ωB97X-D3(BJ) run on gaseous OBr2, name: oxygen dibromide finished: center–ligand internuclear distance R(O–Br) = 1.819 angstrom, angle Br-O-Br = 113 degrees